{"formula": "Ba6RhO2", "sg": "#12", "xc": "r²SCAN+rVV10", "net moment [μB/atom]": 0.00}
{"formula": "Ca4Ag", "sg": "#122", "xc": "r2SCAN meta-GGA", "net moment [μB/atom]": 0.03}
{"formula": "LaB", "sg": "#63", "xc": "r²SCAN+rVV10", "net moment [μB/atom]": 0.00}
{"formula": "Ba6IrN", "sg": "#12", "xc": "r²SCAN+rVV10", "net moment [μB/atom]": 0.00}